Computed values

carbon (space group #227), N_i center, charge state q = 0, spin S = 1/2, defect density 1×10²⁰ cm⁻³ by PBEsol (partly with r2SCAN force constants) + T-matrix and Boltzmann transport (remark: the same calculation in r2SCAN missed its lab check; leaves out scattering by the defect's spin or reorientation; from a small supercell, whose images affect the defect strongly) => mode-averaged phonon-defect scattering rate at ν = 4 THz 0.27 ns⁻¹, mode-averaged phonon-defect scattering rate at ν = 6 THz 1.7 ns⁻¹, mode-averaged phonon-defect scattering rate at ν = 8 THz 8.1 ns⁻¹, mode-averaged phonon-defect scattering rate at ν = 12 THz 87 ns⁻¹, mode-averaged phonon-defect scattering rate at ν = 16 THz 130 ns⁻¹, mode-averaged phonon-defect scattering rate at ν = 24 THz 86 ns⁻¹
HNEt2 adsorbed on TiN(111), with a full layer of NH in the places of the next N, coverage 1.08 × 10¹⁴ cm⁻², molecular state by rev-vdW-DF2 (remark: not checked against measurements; an idealized termination) => adsorbate binding energy Eb (more negative = stronger binding) -0.45 eV
splitting of chemisorbed Al(CH3)2ClI into adsorbed Al(CH3)2Cl and an iodine adatom on Al-terminated Al3Ti(110) by optB88-vdW//rev-vdW-DF2 (remark: the same calculation in rev-vdW-DF2 missed its lab check) => intrinsic activation energy of the surface step, from the adsorbed reactant 0.51 eV
In2O3 (amorphous), O atom (bonded to 4 In; 3.65 Å from the defect) (the lower in coupling of 2 such) at an O vacancy (charge +2; the missing O was bonded to 3 In; nearest metals In at 2.2 Å, In at 2.6 Å, In at 2.7 Å, In at 3.4 Å and In at 3.7 Å) by r2SCAN (remark: such values missed their lab check; a learned potential made the glass; includes a lasting rearrangement of the glass) => C_Q (e²qQ/h) of ¹⁷O -2.54 MHz, asymmetry parameter of the nuclear quadrupole interaction 0.81
dissociation of adsorbed CHNH into HCN* and H* on Si-terminated t-MoSi2(112) (tetragonal) by harmonic transition-state theory on optB88-vdW//rev-vdW-DF2 (remark: the same calculation in rev-vdW-DF2 missed its lab check on barriers) => log₁₀ of the forward rate constant kf (s⁻¹) at 200 °C 4.2, log₁₀ of the forward rate constant kf (s⁻¹) at 300 °C 5.8, log₁₀ of the forward rate constant kf (s⁻¹) at 400 °C 6.9
HfSi2 (space group Cmcm), off-center Cl on Hf's site by PBEsol + defect scattering theory (remark: not checked against measurements) => Δρ0,avg/c in the dilute limit 77.4 μΩ cm per at.%
Ru on Hf's site in a stack of amorphous HfO2 between Ru(0001) electrodes, 2.1 Å from the electrode's outer plane at interface 1, at a site bonded to 5 O + 3 Ru, 10.5×10¹³ per cm² by HSE06 (remark: one site in one model; includes another atom's leaving its site; includes a wider rearrangement of the stack; its own relaxation would lower it; includes a false magnetism of the electrode; far spins add noise; a hybrid's energy for a metal is a doubtful reference; not checked against measurements) => formation energy at the electrode's Fermi level (against hcp Ru and hcp Hf) 6.20 eV
monoclinic zirconium(IV) oxide, H_i-Y_Zr pair, charge 0, C1 symmetry, atom: the defect's H, with 1 O, 1 Zr and 1 Y as neighbours by r2SCAN => H···O distance to the nearest acceptor that the O–H bond points toward 1.94 Å, O···O distance to the nearest acceptor that the O–H bond points toward 2.6 Å, O–H···O bond angle for the closest acceptor that O–H points towards 122 °
one Ag atom on free-standing monolayer 1T-HfS2 with one S vacancy in the upper face, where it lands from above by r2SCAN+rVV10 (remark: this method missed its lab check) => out-of-plane position relative to the sheet center plane 1.76 Å
elemental ruthenium, Rh_Ru center by PBEsol (remark: this method missed its lab check) => formation energy relative to the unstrained crystal at -1.5% hydrostatic volume strain 3 meV, formation energy relative to the unstrained crystal at +1.5% hydrostatic volume strain -4 meV, E_f(ε) − E_f(0) for biaxial strain ε = -2% in the (001) plane -4 meV, E_f(ε) − E_f(0) for biaxial strain ε = +2% in the (001) plane -4 meV, formation energy change ΔE_form (uniaxial stress ∥ [100], -1% strain) 0 meV, formation energy change ΔE_form (uniaxial stress ∥ [100], +1% strain) 0 meV
rutile modification of TiO2, (110)-oriented film under 0% biaxial strain, space group P42/mnm by LDA (remark: not checked against measurements) => strain energy E_strain relative to the zero-stress cell 0.0 meV per formula unit, ½(σ11 + σ22) in the film plane (positive when tensile) 0.0 GPa
aqueous cleavage of the Ge-H bond of GeH(GeH3)2-H (a cluster model of germanium) by F⁻ with NH4⁺, extra explicit H2O: 3, etchant: 1 mol/L, preassociated, pathway: direct, no adduct by ωB97M-V/SMD//B3LYP-D4 (remark: this method missed its lab check; ωB97M-V's barriers for Ge and SiGe are far above those from measured etch rates) => contribution of the gas-phase electronic energy to Δ‡G at T = 25 °C 118.8 kJ mol⁻¹, ΔΔG‡_solv (continuum model, 25 °C) -6.3 kJ mol⁻¹, ΔZPE‡ at 25 °C -11.5 kJ mol⁻¹, finite-temperature enthalpy correction to the Gibbs free energy barrier (without ZPVE) at 25 °C 4.4 kJ mol⁻¹, -TΔS term in the Gibbs free energy barrier at 25 °C 43.7 kJ mol⁻¹
atomic P adlayer on Co/Si-terminated CoSi2(110), in-plane cell area 1.21 nm² by rev-vdW-DF2 => eΦ at an adsorbate coverage of 0.8 per nm² 5.07 eV, average QTAIM (Bader) charge per adsorbate at 0.8 nm⁻² -0.78 e, eΦ at an adsorbate coverage of 2.5 per nm² 5.05 eV, average QTAIM (Bader) charge per adsorbate at 2.5 nm⁻² -0.74 e, eΦ at an adsorbate coverage of 4.9 per nm² 5.26 eV, average QTAIM (Bader) charge per adsorbate at 4.9 nm⁻² -0.45 e
aqueous species Mn(NH3)6³⁺, six-coordinate octahedral, quintet spin state by ωB97M-V/SMD//B3LYP-D4 with no outer waters => HOMO energy level (E_HOMO) -9.705 eV, lowest unoccupied MO energy (orbital may be spatially diffuse) -1.631 eV, ΔE_solv (continuum model) -1794.3 kJ mol⁻¹, μ (center-of-mass origin) 0.16 D
heavily hydrogen-doped In2O3 (Ia-3) with 4.17% oxygen-site substitution (1.9×10²¹ cm⁻³), neutral dopants arranged periodically, fixed undoped r2SCAN cell, without spin-orbit interaction by TASK on r2SCAN geometries (remark: not checked against measurements; the Fermi level is uncertain) => EF relative to the CB edge 1.188 eV
elemental silicon, O_i-Al_Si pair, charge 0, spin 1/2, about Cs symmetry, nucleus: O with 1 Si at 1.61 Å and 1 Al at 1.69 Å, part of the defect, 2.86 Å from the atom with the most spin by PBEsol on HSE06 geometries (remark: this charge is never the stable one; probably depends on the cell's size; sensitive to the k-mesh) => electric quadrupole interaction constant eQV_zz/h of O-17 -3.00 MHz, net unpaired spin inside the atomic Voronoi polyhedron 0.013 electrons
zinc-blende InP (space group F-43m), interstitial Pt by DD-RSH-CAM (remark: a lower state may be missing; this method missed its lab check on levels) => zero-phonon line (ZPL) for electron capture at q = +1 1.03 eV, relaxation energy for electron capture in charge state +1 0.20 eV, average phonon energy for electron capture in charge state +1 26 meV, lower bound on the Huang–Rhys factor S for electron capture in charge state +1 7.6, classical barrier for electron capture by multiphonon emission at a center of charge +1 0.87 eV, peak emission energy Eem for electron capture at charge +1 (if radiative) 0.83 eV
first transition state in the aqueous cleavage of the Ga-O bond of Ga(OH)2(H2O)-OZn(OH)(H2O)2 (a cluster model of an oxide of In, Ga, Zn or Sn, such as IGZO or ITO) by HF with H3O⁺, 3 further explicit waters, etchant at 1 mol/L, its parts already together, a path on which the metal first binds the new group; at this point: Ga-F forms by B3LYP-D4/C-PCM => Ga–O distance to the leaving group 1.891 Å, magnitude of the imaginary wavenumber 62 cm⁻¹, interatomic distance r(Ga-F) for the developing bond 2.965 Å, angle between the incoming and leaving groups at the reaction center 81 °
amorphous SiO2 with 4.1 OH per nm², (tert-butylimido)tris(dimethylamido)tantalum adsorbed, 1.45 nm² cell by transition-state theory on ωB97M-V//r2SCAN+rVV10 (remark: not checked against measurements; one patch of a glass that a learned potential made; the slab has a lower form) => Arrhenius desorption activation energy of the intact molecule at 250 °C 1.30 eV, log10 of the molecular desorption rate constant in s⁻¹ at 150 °C 4.6, log10 of the molecular desorption rate constant in s⁻¹ at 250 °C 7.6, log10 of the molecular desorption rate constant in s⁻¹ at 350 °C 9.6, log10 of the molecular desorption rate constant in s⁻¹ at 450 °C 11.0
SnF4(001) facet, reaction Sn* + 4 F* + 3 CH3SH(g) → Sn vacancy + SnF(SCH3)3(g) + 3 HF(g) at a top Sn atom (originally bonded to 6 F), surface area of 1.65 nm² per cell by RPBE//r2SCAN+rVV10 (remark: r2SCAN+rVV10 missed its lab check on which materials etch) => overall reaction energy, normalised to the number of atoms removed 1.04 eV
amorphous Al2O3 (7.2 F nm⁻²), reaction Al* + 3 F* + Al(CH3)3(g) → Al vacancy + AlF2(CH3)(g) + AlF(CH3)2(g) at a top Al atom (originally bonded to 2 O and 2 F), surface area of 1.11 nm² per cell by HSE06-D3(BJ)//r2SCAN+rVV10 (remark: r2SCAN+rVV10 missed its lab check on which materials etch; one patch of a glass that a learned potential made; the surface is metastable, as it has a lower form) => overall reaction energy, normalised to the number of atoms removed 2.80 eV
gas-phase reaction IrCp(CO)(py) → IrCp(py) + CO, py: pyridine by ωB97M-V//PBE0-D3(BJ) (remark: not checked against measurements) => BDE_298 101.4 kJ mol⁻¹, ΔG (298 K, 1 bar) 62 kJ mol⁻¹, ΔG (500 K, 1 bar) 33 kJ mol⁻¹, ΔG (700 K, 1 bar) 4 kJ mol⁻¹
a-InGaZnO (In:Ga:Zn = 4:1:1), interstitial H (charge 0; as H on metal; nearest metals In at 2.2 Å, In at 2.6 Å, Ga at 2.6 Å, In at 2.7 Å and In at 3.0 Å) by r2SCAN (remark: not checked against measurements; a learned potential made the glass; the structure isn't a minimum in HSE06; this form is never the stable one in HSE06) => rms width of the whole ESR spectrum from In, Ga and H hyperfine coupling 45.2 mT, RMS field spread σB of the whole In, Ga and H EPR hyperfine pattern about its center of gravity (largest single-nucleus contribution excluded) 23.9 mT, participation ratio P of the spin distribution (~170-atom cell, whole cell = 1) 0.025
electron attachment to an isolated CoCl(NH2) molecule with dissociation into neutral CoCl and the NH2⁻ anion by r2SCAN-D4//ωB97X-D3(BJ) (remark: not checked against measurements; an electronic state is unsure) => thermochemical threshold Eth(0 K) 2.87 eV